Calculated properties

- H2S adsorbate on a clean GaSb(110) substrate, non-dissociative adsorption, θ = 0.63 nm⁻²: r2SCAN+rVV10 shortest bond from adsorbate S to surface Ga 2.55 Å, largest change in S-H bond length on adsorption 0.024 Å
- EtSH adsorbed on hydroxylated β-Ga2O3(010), with 5.8 terminal OH and 5.8 bridging OH per nm², non-dissociative adsorption, θ = 0.73 nm⁻²: r2SCAN+rVV10 shortest bond from adsorbate S to surface Ga 2.60 Å, shortest hydrogen bond (S-H···O, from the adsorbate's H to the acceptor) 1.96 Å, largest change in S-H bond length on adsorption 0.018 Å